Simulation summary

Task: estimate the hybrid DFT (HSE06) result for Ru on Al's site in InAl7N8 in Cm (an ordered alloy, on the 4b site with 4 N neighbours at a mean 1.90 Å).
Answer: shortest Ru–N separation, defect charge -1 2.08 angstrom, Δr(Ru) from the lattice site, q = -1 0.15 angstrom, shortest Ru–N separation, defect charge -2 2.21 angstrom and Δr(Ru) from the lattice site, q = -2 0.15 angstrom

Q: What does DFT (r2SCAN) give for Ru on Ga's site in GaAl7N8 in Cm (an ordered alloy) (remark: this charge state isn't settled)?
A: The shortest Ru–N separation, defect charge -1 is 2.08 angstrom and the Δr(Ru) from the lattice site, q = -1 is 0.21 angstrom.

Q: What does hybrid DFT (HSE06) give for ruthenium at an interstitial site in hexagonal indium nitride?
A: The shortest Ru–N separation, defect charge +3 is 1.86 angstrom and the shortest Ru–N separation, defect charge +2 is 2.30 angstrom.

Task: estimate the hybrid DFT (HSE06) result for Ru on Al's site in wurtzite AlN in P63mc.
Answer: shortest Ru–N separation, defect charge -1 2.10 angstrom, Δr(Ru) from the lattice site, q = -1 0.23 angstrom, shortest Ru–N separation, defect charge -2 2.16 angstrom, Δr(Ru) from the lattice site, q = -2 0.24 angstrom, shortest Ru–N separation, defect charge -3 2.05 angstrom and Δr(Ru) from the lattice site, q = -3 0.54 angstrom

Q: What does hybrid DFT (HSE06) give for substitutional ruthenium on the aluminum site in YAl<sub>3</sub>N<sub>4</sub> in Cm (ordered-alloy cell, site 2a, N coordination number 4, mean interatomic distance to these N atoms 1.95 Å)?
A: The shortest Ru–N separation, defect charge +3 is 1.84 angstrom, the Δr(Ru) from the lattice site, q = +3 is 0.16 angstrom, the shortest Ru–N separation, defect charge +2 is 1.89 angstrom, the Δr(Ru) from the lattice site, q = +2 is 0.20 angstrom, the shortest Ru–N separation, defect charge +1 is 1.93 angstrom and the Δr(Ru) from the lattice site, q = +1 is 0.17 angstrom.